{"formula": "amorphous Ga-Zn oxide (Ga:Zn = 5:1)", "case": "Ga atom (bonded to 4 O at 1.82 to 1.91 Å) (the lower in coupling of 2 such), defect-free, quenched sample 3", "xc": "DFT-r2SCAN", "remark": "such values missed their lab check; a learned potential made the glass", "⁷¹Ga quadrupole coupling C_Q (eQV_zz/h) [MHz]": 17.6, "asymmetry parameter of the nuclear quadrupole interaction": 0.26}
{"formula": "Au", "case": "defect pair of a substitutional Re dopant and a vacancy, in the lowest-energy configuration along its migration path", "xc": "DFT-r2SCAN", "m_loc (solute) [μB]": 2.2, "defect-induced change in total magnetic moment [μB]": 3.0}